DFT results

HSE06 on r²SCAN geometries gives an In atom (neighbours O at 2.06, 2.14, 2.14, 2.17 and 2.26 Å; nearest metal Zn at 3.20 Å; 5.04 Å from the defect) at an O vacancy (charge +1; the missing O was bonded to 1 In, 1 Ga and 1 Zn; nearest metals In at 1.7 Å, Zn at 1.9 Å, Ga at 2.7 Å, Zn at 2.9 Å and Zn at 3.6 Å) in amorphous InGaZnO4 of low density (4.75 g/cm³) (remark: not checked against measurements; a learned potential made the glass; this method's Ga and In couplings were 30 to 70% too small in two measured radicals; the isotropic part lacks core polarization; this form is never the stable one in HSE06) a ¹¹⁵In hyperfine tensor average (A<sub>xx</sub> + A<sub>yy</sub> + A<sub>zz</sub>)/3 of 130 MHz, a ¹¹⁵In HFCC (smallest-magnitude principal component) of 127 MHz, a ¹¹⁵In HFCC (intermediate-magnitude principal component) of 128 MHz and a largest-magnitude principal value of the ¹¹⁵In hyperfine tensor of 136 MHz.